r2SCAN gives Ba6O16Pb10S6Se4Zr5 in I4/mmm, tetragonal a bulk modulus B of 83 GPa.
r2SCAN gives In2Sc2SeTe3 in R3m, rhombohedral a formation energy of -1.07 eV atom⁻¹.